Simulation summary

Calculations on In2Ga4AsP3Bi2 (C2) with r2SCAN+rVV10 yield an enthalpy of formation of -0.20 eV atom⁻¹.
Calculations on C54 Al$_2$Ru (+1.5% uniaxial strain parallel to [010]) with GW (G0W0 from HSE06) yield a calculated E$_g$^dir of 1.674 eV.